rhombohedral CaMgY2Au4 (space group R-3m), zirconium substituting for calcium, site fraction 1/4; N12; DOS within ~0.4 eV of EF: 0.592 states/eV per atom